First-principles data

Task: estimate the r²SCAN+SOC result for Ru2AgCu3 (Amm2, No. 38).
Answer: density of states within about 0.2 eV of the Fermi level 1.044 states/eV per atom

Task: estimate the WC result for Sc4BSb2 (I4/mmm).
Answer: density of states within about 0.2 eV of the Fermi level 0.686 states/eV per atom